## SrZn2Al2 [Fmmm]
BLYP results
average volume per atom: 22 Å^3/atom

## Al4InP5 [I-4]
DFT-LDA results
mh* (harmonic average over directions): 0.317 m₀

## C3HfZr2 [Immm]
PET-MAD-S 1.6 (machine-learned potential) results
average volume per atom: 13 Å^3/atom

## Al2GaN6Sc3 [P-3m1]
r²SCAN results
elastic stiffness coefficient c13: 95.18 GPa
elastic stiffness coefficient c33: 510.6 GPa
elastic stiffness coefficient c44: 125.8 GPa
νH: 0.243
longitudinal sound velocity vl (polycrystalline): 9.507 km/s
shear sound speed (polycrystalline): 5.541 km/s